1. V3NbSe8 (space group Imm2): HSE12s net magnetic moment μ 0.33 Bohr magnetons per atom
2. Hf2MgC (space group R3m), B-for-C substitution (BC), 1 out of 7: r²SCAN lattice parameter along the a axis 3.291 Å, unit-cell parameter c 23.58 Å, average distance from the impurity site to the 6 nearest atoms 2.306 Å, relative change in mean atomic volume 1.088 %